DFT results

* elementary step H2O(ads) + Cl(ads) → HCl(ads) + OH(ads) on the Al-terminated (110) surface of Al3Ta: harmonic transition-state theory on RPBE//rev-vdW-DF2 log10(k_rev/s⁻¹) at 300 °C, per site at unit coverages 10.6
* unimolecular dissociation pathway SnF(OH)2⁻ → OH⁻ + SnF(OH) in vacuum: ωB97M-V//ωB97X-D3(BJ) (remark: not checked against measurements) dissociation energy (T = 0 K) 3.28 eV
* (OH + H)/Si0.5Ge0.5(100) (one Si–OH and one Ge–H per dimer, alternate sides of the row), etch step (*Ge)(*GeH)(*Si)Si(OH) + HF(g) + HF(g) → (*GeH)(*Si)SiF(OH) + *GeH + HF(g) (HF breaking the Si-Ge back bond, with a second HF as the proton's relay), Si site with initial bond lengths Si–O 1.66 Å, Si–Si 2.36 Å, Si–Ge 2.39 and 2.47 Å, cleavage of the 2.39 Å bond, 1.22 nm² surface cell: r²SCAN+rVV10 (remark: one random arrangement of the alloy) TS imaginary frequency (lower bound) 843 cm^-1
* gaseous LaCl3(AsH3), name: (arsine)trichlorolanthanum: CCSD(T)//ωB97X-D3(BJ) (remark: not checked against measurements) ionisation energy (vertical) 10.85 eV, AIE 9.27 eV, vertical electron affinity 0.60 eV, adiabatic electron affinity E_ea 1.13 eV, anion VDE 1.44 eV
* H-terminated Si(111) (one H per surface Si atom), etch step (*Si)3Si• + CCl4(g) → (*Si)3SiCl + CCl3(g) (the dangling bond taking Cl from CCl4), in-plane cell area of 1.15 nm²: r²SCAN+rVV10 ZPE(adsorbed reactant state) − ZPE(separated reactants) 0.01 eV, zero-point energy correction to the reaction energy from separated reactants to separated products -0.01 eV
* gas-phase reaction V(NEtMe)4 + HF → VF(NEtMe)3 + HNEtMe: transition-state theory on r²SCAN-D4//PBE0-D3(BJ) (remark: not checked against measurements; the reactants first form a complex; the barrier from the reactants' complex may be much higher) log10 of the reaction frequency per molecule (s⁻¹) in 100 Pa of co-reactant at 200 °C 6.3, log10 of the reaction frequency per molecule (s⁻¹) in 100 Pa of co-reactant at 300 °C 5.5, log10 of the reaction frequency per molecule (s⁻¹) in 100 Pa of co-reactant at 400 °C 5.0
* PtAl2 (space group Fm-3m), fluorite-type structure, in tension along [111], other stresses relaxed: r2SCAN elastic strain energy per atom under a tensile strain of 1% 0.7 meV atom⁻¹, elastic strain energy per atom under a tensile strain of 2.5% 4.3 meV atom⁻¹, elastic strain energy per atom under a tensile strain of 5% 16.4 meV atom⁻¹, elastic strain energy per atom under a tensile strain of 7.5% 35.7 meV atom⁻¹, elastic strain energy per atom under a tensile strain of 10% 60.5 meV atom⁻¹, elastic strain energy per atom under a tensile strain of 12.5% 89.5 meV atom⁻¹
* breakdown of SiH3N(CH3)2 already adsorbed on molybdenum (321) into N(CH3)2* and SiH3*: harmonic transition-state theory on optB88-vdW//rev-vdW-DF2 (remark: the same calculation in rev-vdW-DF2 missed its lab check on barriers; it probably has a faster way to split) log10 of the forward rate constant in s⁻¹ at 200 °C 11.3, log10 of the forward rate constant in s⁻¹ at 300 °C 11.7, log10 of the forward rate constant in s⁻¹ at 400 °C 11.9, log10(k_rev/s⁻¹) at 300 °C, per site at unit coverages 1.1, log10 of the reaction probability per gas-surface collision at 300 °C 0.0
* reaction Si3H8* + Cl* → SiH3SiH2SiH2* + HCl* on Mo/Si-terminated tetragonal MoSi2(110): r²SCAN+rVV10//rev-vdW-DF2 (remark: not checked against measurements; an adsorbate has partly split; a bond is so stretched that an adsorbate may be little more than its pieces) reaction energy at infinite separation of the adsorbed species 0.99 eV
* amorphous InGaZnO4 of low density (5.53 g/cm³), In atom (bonded to 5 O; 3.93 Å from the defect) at an O vacancy holding one H (charge -1; as H on metal; the missing O was bonded to 3 In and 1 Ga; nearest metals Zn at 1.4 Å, In at 1.8 Å, In at 2.3 Å, Ga at 3.0 Å and Ga at 3.5 Å): r2SCAN (remark: such values missed their lab check, which had only other elements; a learned potential made the glass; metals trap two of the electrons, and in HSE06 such forms are almost never as stable as charge +1; includes a lasting rearrangement of the glass) ¹¹⁵In quadrupolar coupling constant C_Q 141 MHz, asymmetry parameter of the nuclear quadrupole interaction 0.85
* polar orthorhombic ZrO2(111) thin film (space group Pca2_1) with copper (111) top and bottom electrodes shorted together, 6 cation layers, mismatch taken up by straining the fcc Cu, abrupt interfaces, no domain walls, P = 0 taken at cubic fluorite: PBEsol on r²SCAN+rVV10 geometries (remark: the same calculation in HSE06 missed its lab check; the electrode is strained by up to 5.3%) electron injection barrier at the electrode from which the polarization points away 1.28 eV, electron SBH at the interface on the head side of the polarization vector 1.13 eV, hole barrier Φ_h at the interface with negative bound polarization charge 2.56 eV, Φ_p (P pointing toward the interface) 2.70 eV
* (111) surface of cubic bixbyite In2O3, initially clean, following adsorption of 10.1 HCl nm⁻², cell area 1.78 nm²: rev-vdW-DF2//r²SCAN+rVV10 (remark: a rebuilt layer, which a real surface needn't reach) vacuum level shift relative to the unmodified surface, referenced to the electrostatic potential deep in the slab 1.87 eV
* amorphous In-Ga oxide (In:Ga = 1:5), Ga atom (neighbours O at 1.88, 1.90, 1.97, 1.98 and 2.04 Å; nearest metal Ga at 2.89 Å; 2.86 Å from the defect) at interstitial H (charge 0; as H on metal; nearest metals Ga at 2.2 Å, Ga at 2.9 Å, In at 3.1 Å, Ga at 3.3 Å and Ga at 3.3 Å): r2SCAN (remark: a learned potential made the glass; the structure isn't a minimum in HSE06; this form is never the stable one in HSE06) local s spin magnetization inside the PAW sphere -0.001 electrons, p contribution to the atom's net spin in its projector augmented-wave (PAW) sphere -0.001 electrons, local d spin magnetization in the PAW sphere 0.000 electrons
* neutral Ti atom interacting with a neutral Te atom in vacuum, lowest-energy state found, with respect to the isolated atoms: scalar-relativistic Hartree-Fock (remark: not checked against measurements) two-body interaction energy at 2 Å separation 2.398 eV, two-body interaction energy at 2.2 Å separation -0.024 eV
* InN (space group #186), Fe solute atom at an In lattice site near the I1 SF on (0001), in the q = 0 charge state: r2SCAN iron Bader net charge at the nearest site to the fault plane 1.53 e, nearest-neighbour distance of Fe at the site closest to the fault plane 2.002 Å, net atomic charge of Fe from Bader analysis, far from the fault 1.54 e, nearest-neighbor distance of Fe far from the fault 1.994 Å, relaxation volume at a bulk-like site far from the fault plane -8.5 Å^3
* ceria (CeO2), B-for-Ce substitution (B_{Ce}), μ_i = μ_i(pure element) for every species: HSE06 (remark: a hybrid suits this metal reservoir poorly; not checked against measurements) formation energy with the Fermi level at midgap 7.64 eV, lowest-formation-energy charge state at midgap -1 e, E_form at the VBM (q = +3) 2.87 eV, E_form at the VBM (q = -1) 9.46 eV
* SiCl4 adsorbed on bare Au(111), coverage 0.86 per nm², intact: rev-vdW-DF2 (remark: the same calculation in r2SCAN+rVV10 missed its lab check; the real surface's reconstruction is left out) adsorption energy E_ads (negative = exothermic) -0.41 eV
* an isolated pair of neutral Ti and Mo atoms, lowest electronic state found, classical scattering by the repulsive part of the potential, by centre-of-mass energy: scalar-relativistic MP2 (remark: not checked against measurements; far from CCSD(T), as second order isn't enough) transport cross-section σ_tr at E = 100 eV 3.58 Å², transport cross-section σ_tr at E = 300 eV 2.35 Å², transport cross-section σ_tr at E = 1000 eV 1.33 Å², transport cross-section σ_tr at E = 3000 eV 0.666 Å²
* the gas-phase addition OsO4 + NH3 → OsO2(NH2O)(OH): ωB97X-D3(BJ) r(H···N) in the product (cleaved bond) 3.53 Å, Mayer bond order of the broken H-N bond in the product 0.00, new H–O bond length in the product 0.97 Å, H-O Mayer BO (bond formed, product) 0.95, new N–O bond length in the product 1.42 Å, N-O Mayer BO (bond formed, product) 0.98
* thermal ALD of Ru on Ru(0001) from Ru(2,3-dimethylbutadiene)(CO)3, followed by CH3CH2OH, doses: 10 Pa for 2 s then 100 Pa for 10 s, with 5 s purges, dmbd: 2,3-dimethylbutadiene: a mean-field microkinetic model on r²SCAN+rVV10//rev-vdW-DF2 (worse than guessing on published processes) (remark: this model missed its lab check; the model has no sink for the precursor's carbon, so any that stays limits growth; no growth of Ru, with solid C favoured; that may be false, as this functional puts deposition too far uphill) net growth per cycle of ruthenium at a deposition temperature of 200 °C 0.00 atoms/nm², net growth per cycle of ruthenium at a deposition temperature of 300 °C 0.00 atoms/nm²
* the Σ39 (111) twist grain boundary in fcc Cu: r2SCAN (remark: this method missed its lab check) grain boundary formation energy 0.41 J/m2, area-normalised excess volume 0.12 Å
* AlRu (space group #221), Ru occupying the Al site at the (110) glide plane, sheared to the top of the [001] slip barrier,: RPBE on r²SCAN geometries (remark: not checked against measurements; the reference site may not be converged; the straight path's top, though a path that relaxes sideways is lower) ΔE_seg (site adjacent to the fault plane, nearest position, negative = segregation favored) 0.730 eV, segregation energy at the lowest-energy site near the fault (negative = bound) 0.015 eV
* neutral Al atom interacting with a neutral Bi atom in vacuum, lowest-energy electronic state found: scalar-relativistic r²SCAN energy difference ΔE between the second-lowest and lowest electronic configurations found at a separation of 0.6 Å 0.16 eV, energy difference ΔE between the second-lowest and lowest electronic configurations found at a separation of 2 Å 0.28 eV, energy difference ΔE between the second-lowest and lowest electronic configurations found at a separation of 2.2 Å 0.30 eV, energy difference ΔE between the second-lowest and lowest electronic configurations found at a separation of 2.4 Å 0.57 eV
* gas-phase dissociative ionization e⁻ + RuCp(CO)2 → RuCp(CO)⁺ + CO + 2 e⁻: r²SCAN-D4//ωB97X-D3(BJ) (remark: not checked against measurements) 0 K thermochemical threshold energy 9.19 eV